Computed values

When NaCl-type cadmium telluride is calculated with DFT (PBEsol), the computed band gap is 0.00 eV. In experiments on CdTe (F-43m), the band gap is 1.5 eV (bulk).